α-cristobalite SiO$_{2}$(101) with a single-silanol density of 4.9 nm⁻², band of the C-C stretch of CH3 bonded to C (one mode per cell) at the reacting site after the step Hf-O-H* + ZnEt2 → Hf-O-ZnEt* + C2H6 (earlier: HfCl4 binds at O-H and loses Cl as HCl, then H2O replaces the grafted group's Cl with OH, releasing HCl (three times)), cell area 1.6 nm² by rev-vdW-DF2 (remark: such values missed their lab check in r2SCAN+rVV10; the product may have lower forms) -> harmonic wavenumber 998 cm-1